Simulation summary

## orthorhombic Y3Pt4Ge4 (No. 71)
r2SCAN results
DOS at the Fermi level (SOC included): 0.33 per eV per atom

## orthorhombic Mg2Pd3Ga (No. 65)
r2SCAN results
unscreened Drude plasma energy: 6.93 eV
smallest eigenvalue of the unscreened plasma frequency tensor: 6.70 eV
lowest plasmon energy ħω_pl: 12.60 eV
Q_LSP (−ε′/ε″) at 633 nm: 1.4
solar-weighted absorptance of an optically thick sample: 26 %
VLT (10 nm film): 52 %

## orthorhombic BaAgZn2 (No. 63)
r2SCAN results
ΔEf: -0.2 eV/atom

## orthorhombic PCl3 (No. 62)
r²SCAN+rVV10 results
Bader partial charge averaged over P sites: 1.62 e
Bader partial charge averaged over Cl sites: -0.54 e

## orthorhombic La4Co3Ni (No. 25)
r2SCAN results
mean atomic volume: 24 Å³ per atom

## triclinic K2BaBr6 (No. 2)
r²SCAN+rVV10 results
Bader partial charge averaged over K sites: 0.85 e
Bader partial charge averaged over Ba sites: 1.57 e
Bader partial charge averaged over Br sites: -0.55 e

## monoclinic V3FeAs4 (No. 6)
r2SCAN results
density of electronic states at εF: 0.34 per eV per atom

## cubic TaNbMnFe (No. 216)
r2SCAN results
magnetization M: 0.0 μB/atom